Computed values

When ordered Mg0.5Zn0.5Se in R3m is calculated with GAM, the elastic stiffness constant C13 is 24.47 GPa, the elastic stiffness constant C33 is 84.61 GPa, the elastic stiffness constant C44 is 16.01 GPa, the Poisson's ratio from the Hill-averaged bulk and shear moduli is 0.301, the longitudinal wave speed c_L in a polycrystal is 4.248 km/s and the polycrystalline shear wave velocity is 2.268 km/s.

We ran r²SCAN on Zr4Si2CN in P-3m1 (remark: without LO-TO splitting) and found that its highest phonon wavenumber at q = 0 (without LO–TO splitting) is 554 cm-1.

We ran r2SCAN-L on PtNiCu6 in P4/mmm and found that its density of states N(E) averaged over approximately E_F ± 0.2 eV is 0.515 states/eV per atom.

We ran PET-MAD-S 1.6 (machine-learned potential) on MgGeAs2 in I-42d and found that its volume is 24.8 A^3/atom.

We ran SevenNet-l3i5 (machine-learned potential) on LiAcPb2Se4 in I4/mmm and found that its E_f is -1.13 eV/atom.

When Au2InSn in I-4m2 is calculated with PBEsol, the density of states N(E) averaged over approximately E_F ± 0.2 eV is 0.351 states/eV per atom, the average v_F is 10.12 10⁵ m/s, the intraband plasma frequency ω_p (isotropic average) is 7.273 eV, the basal-plane Drude plasma energy ħω_p is 7.418 eV, the c-axis Drude plasma frequency is 6.974 eV and the ⟨ρλ⟩ (orientational average) is 10.71 10⁻¹⁶ Ω m².

We ran HSE06 on MgIr2Ga in P4/mmm (under biaxial strain of -1.5% in the (100) plane) and found that its calculated energy band gap is 0.00 eV.

We ran HSE06 on CaPb3F8 in Pm-3m and found that its E_f is -2.80 eV/atom.